Computed values

Compound & System & Theory & Closest bismuth–selenium distance, charge state +1 [Å] & off-center distance of the Bi dopant, charge state +1 [Å] & Closest bismuth–selenium distance, charge state 0 [Å] & off-center distance of the Bi dopant, charge state 0 [Å] & Closest bismuth–selenium distance, charge state -1 [Å] & off-center distance of the Bi dopant, charge state -1 [Å] \\
\hline
2H-molybdenum diselenide & $\mathrm{Bi_{Mo}}$ center & HSE06 & 2.72 & 0.06 & 2.70 & 0.18 & 2.71 & 0.24 \\